First-principles data

[r²SCAN] CuPdSr (Imma), neutral palladium vacancy, μ_Pd at the Pd-rich limit: formation energy E_f = 2.10 eV
[r²SCAN] MoGdO4Cl (C2/m), neutral molybdenum vacancy, μ_Mo at the Mo-rich limit: formation energy E_f = 11.65 eV
[r²SCAN+rVV10] PtLa4Se3 (Cmmm), neutral platinum vacancy, μ_Pt at the Pt-rich limit: formation energy E_f = 2.79 eV
[r²SCAN+U] wolframite-type manganese(II) molybdate, neutral oxygen vacancy, μ_O at the O-rich limit: formation energy E_f = 4.09 eV
[r²SCAN] La4ZrN4 (R-3m), neutral N vacancy, N-rich: formation energy E_f = 3.36 eV
[r²SCAN+rVV10] Zn3Al2Te6 (C2), neutral Al vacancy, Al-rich: formation energy E_f = 3.37 eV
[r²SCAN] L12 SnPt3 (Pm-3m), neutral tin vacancy, μ_Sn at the Sn-rich limit: formation energy E_f = 2.29 eV
[r²SCAN] Nb3Ba4O10 (I4/mmm), neutral oxygen vacancy, μ_O at the O-rich limit: formation energy E_f = 6.43 eV
[r²SCAN] CuBaS3 (P21), neutral copper vacancy, μ_Cu at the Cu-rich limit: formation energy E_f = 1.36 eV
[r²SCAN+rVV10] Ga3Ba2Ge (Fmmm), neutral gallium vacancy, μ_Ga at the Ga-rich limit: formation energy E_f = 2.02 eV
[r²SCAN+rVV10] RhBiTe (P213), neutral bismuth vacancy, μ_Bi at the Bi-rich limit: formation energy E_f = 3.17 eV
[r²SCAN] Zn2SiSe4 (I-4), neutral zinc vacancy, μ_Zn at the Zn-rich limit: formation energy E_f = 2.99 eV
[r²SCAN+rVV10] SnHgSe (Cmme), neutral tin vacancy, μ_Sn at the Sn-rich limit: formation energy E_f = 0.69 eV
[r²SCAN] AuAg2Gd (Pmmn), neutral silver vacancy, μ_Ag at the Ag-rich limit: formation energy E_f = 0.66 eV
[r²SCAN+rVV10] Ga3InSe4 (P63mc), neutral selenium vacancy, μ_Se at the Se-rich limit: formation energy E_f = 1.79 eV
[r²SCAN] normal spinel magnesium gallium oxide, neutral gallium vacancy, μ_Ga at the Ga-rich limit: formation energy E_f = 10.15 eV
[r²SCAN] ZnRu2O6 (P42/mnm), neutral O vacancy, O-rich: formation energy E_f = 2.54 eV
[r²SCAN] Hf5ScN4 (C2/m), neutral nitrogen vacancy, μ_N at the N-rich limit: formation energy E_f = 4.20 eV
[r²SCAN] Cu3IrY4 (Im-3m), neutral yttrium vacancy, μ_Y at the Y-rich limit: formation energy E_f = 2.29 eV
[r²SCAN] GaInAg2O4 (P-3m1), neutral oxygen vacancy, μ_O at the O-rich limit: formation energy E_f = 3.45 eV
[r²SCAN] Rb2CaC2O6 (R-3m), neutral oxygen vacancy, μ_O at the O-rich limit: formation energy E_f = 5.05 eV
[r²SCAN] Pt12UTm3 (P4/mmm), neutral uranium vacancy, μ_U at the U-rich limit: formation energy E_f = 4.50 eV
[r²SCANh] pyrophanite (MnTiO3) (R-3), neutral O vacancy, O-rich: formation energy E_f = 5.93 eV
[r²SCAN] RuLaSi2 (P21/m), neutral silicon vacancy, μ_Si at the Si-rich limit: formation energy E_f = 2.34 eV